{"compound": "gas-phase dissociation Ti(NEtMe)2⁺ (rearranged) → Ti(NEtMe) + NEtMe⁺ (rearranged)", "method": "ωB97M-V//ωB97X-D3(BJ)", "remark": "not checked against measurements; a ground state's spin is unsure", "0 K dissociation energy [eV]": 3.46}
{"compound": "gas-phase dissociation CF2BrCF2Br⁻ → CF2Br⁻ + CF2Br", "system": "parent molecule: 1,2-dibromotetrafluoroethane", "method": "ωB97M-V//ωB97X-D3(BJ)", "remark": "not checked against measurements", "0 K dissociation energy [eV]": 2.69}
{"compound": "O atom loss from gas-phase ClO3⁻ to give ClO2⁻", "method": "ωB97M-V//ωB97X-D3(BJ)", "remark": "not checked against measurements", "0 K dissociation energy [eV]": 3.51}
{"compound": "gas-phase dissociation ZrF4(SMe2)⁻ (in loosely held pieces) → ZrF4⁻ + Me2S", "method": "ωB97M-V//ωB97X-D3(BJ)", "remark": "not checked against measurements", "0 K dissociation energy [eV]": 0.78}
{"compound": "CH2FBr⁺ → H⁺ + CHFBr in the gas phase", "method": "ωB97M-V//ωB97X-D3(BJ)", "remark": "not checked against measurements", "0 K dissociation energy [eV]": 6.97}
{"compound": "Cl atom loss from gas-phase SnClBr2⁻ to give SnBr2⁻", "method": "ωB97M-V//ωB97X-D3(BJ)", "remark": "not checked against measurements", "0 K dissociation energy [eV]": 4.26}
{"compound": "gas-phase dissociation As(SiMe3)Cl2⁻ → AsCl2⁻ + SiMe3", "method": "ωB97M-V//ωB97X-D3(BJ)", "remark": "not checked against measurements; a ground state's spin is unsure", "0 K dissociation energy [eV]": 2.67}
{"compound": "gas-phase dissociation IrCp(CO)2⁺ → IrCp(CO) + CO⁺", "method": "ωB97M-V//ωB97X-D3(BJ)", "remark": "not checked against measurements; a ground state's spin is unsure", "0 K dissociation energy [eV]": 9.67}
{"compound": "the gas-phase dissociation MoOCl(OiPr)⁺ → MoO(OiPr)⁺ + Cl", "method": "ωB97M-V//ωB97X-D3(BJ)", "remark": "not checked against measurements", "0 K dissociation energy [eV]": 3.74}
{"compound": "gas-phase dissociation GeCl2(OMe)⁺ → GeCl2 + OCH3⁺ (rearranged)", "method": "ωB97M-V//ωB97X-D3(BJ)", "remark": "not checked against measurements", "0 K dissociation energy [eV]": 0.73}
{"compound": "gas-phase dissociation PGMEA⁺ (rearranged) → CH3CHOC(O)CH3 + CH2OMe⁺", "system": "parent molecule: 1-methoxy-2-propyl acetate", "method": "ωB97M-V//ωB97X-D3(BJ)", "remark": "not checked against measurements", "0 K dissociation energy [eV]": 2.20}
{"compound": "gas-phase dissociation Ta(NtBu)(OH)2⁺ → Ta(OH)2 + NtBu⁺ (rearranged)", "method": "ωB97M-V//ωB97X-D3(BJ)", "remark": "not checked against measurements; a ground state's spin is unsure", "0 K dissociation energy [eV]": 4.62}